Calculated properties

interface between largely disordered La and a-Al2O3, with 4.5 interfacial O atoms per nm² by r2SCAN meta-GGA (remark: a learned potential made the glass; this method failed its lab check) -> effective workfunction Φ_eff 3.223 eV